Calculated properties

r²SCAN gives K3Nd2HoO6 in C2/m, no. 12 an electron effective mass m* of 0.72 m_e.